First-principles data

According to DFT (r2SCAN), Rh6SrGeAs3 in P-6m2, No. 187 has a L* of 77, a CIELAB a* (+ red, − green) of 0.00, a yellowness (b*) of -2 and a chroma (C*_ab) of 2. At the r2SCAN+rVV10 level, ZnYTe2 in Amm2, No. 38 shows a L* of 65, a CIELAB a* (+ red, − green) of 1, a yellowness (b*) of -2 and a chroma (C*_ab) of 3. At the DFT (r2SCAN) level, CoHf3B7 in Cmcm, No. 63 shows a L* of 75, a CIELAB a* (+ red, − green) of 0.00, a yellowness (b*) of 5 and a chroma (C*_ab) of 5. At the DFT (r2SCAN) level, Zr2RhSi in Pmc21 shows a L* of 80, a CIELAB a* (+ red, − green) of 0.00, a yellowness (b*) of 4 and a chroma (C*_ab) of 4.